{"compound": "tetragonal PbSnO3", "space_group": "P4mm, #99", "method": "rVV10", "crystal density [g/cm³]": 8.599, "⟨d_NN⟩ [Å]": 2.173, "a [Å]": 4.142, "average first-shell bond length around the Sn site [Å]": 2.036, "experiment": "PbSnO3 (phase not stated): density 8.1 g/cm³"}